Fe13 Si2(10-1) surface (space group P-1) by r²SCAN -> work function Φ 4.1 eV
Hf4 Se1(001) surface (space group I-42d) by r²SCAN -> work function Φ 3.4 eV
HfCo2Si2 (space group I4/mmm), (103) surface, no spin by r²SCAN -> work function Φ 4.5 eV
Al1 Hf1 Ti1(11-24) surface (space group P6_3/mmc) by PBEsol -> work function Φ 3.9 eV